r²SCAN on r²SCAN+rVV10 geometries run on Ir(111) slab with a p(2×2) array of O adatoms in threefold fcc positions (¼ monolayer), reacted SiH4 (split into SiH2 (on Ir and O) and 2 × H (on Ir)), coverage 0.98 per nm² (remark: other products may be lower) finished: work function of the adsorbate-covered surface = 5.50 eV
r²SCAN on r²SCAN+rVV10 geometries run on pristine Mo(110), intact adsorbed EtSH, coverage 0.89 per nm² (remark: at best metastable, as a reacted form is lower) finished: work function of the adsorbate-covered surface = 3.75 eV
r²SCAN on r²SCAN+rVV10 geometries run on bare RuAl (110) substrate, intact adsorbed Co(CO)3(NO), coverage 1.00 per nm² (remark: at best metastable, as a reacted form is lower) finished: work function of the adsorbate-covered surface = 5.52 eV
r²SCAN on r²SCAN+rVV10 geometries run on bare TiN (100) substrate, intact adsorbed pyridine, coverage 0.86 per nm² finished: work function of the adsorbate-covered surface = 3.19 eV
r²SCAN on r²SCAN+rVV10 geometries run on bare Ru(0001), reacted Sn(NMe2)4 (split into C6H18N3Sn (on Ru) and C2H6N (on Ru)), coverage 0.99 per nm² (remark: other products may be lower) finished: work function of the adsorbate-covered surface = 3.36 eV
r²SCAN on r²SCAN+rVV10 geometries run on pristine Rh(111), intact adsorbed CoCp(CO)2, coverage 1.01 per nm² (remark: at best metastable, as a reacted form is lower) finished: work function of the adsorbate-covered surface = 4.52 eV
r²SCAN on r²SCAN+rVV10 geometries run on bare NiAl (110) substrate, reacted trisilylamine (split into H7NSi3 (on Al and Ni) and 2 × H (on Ni)), coverage 1.08 per nm² (remark: other products may be lower) finished: work function of the adsorbate-covered surface = 4.29 eV
r²SCAN on r²SCAN+rVV10 geometries run on pristine Al(111), reacted GaMe3 (split into C2H6Ga (on Al) and CH3 (on Al)), coverage 0.91 per nm² (remark: other products may be lower) finished: work function of the adsorbate-covered surface = 4.15 eV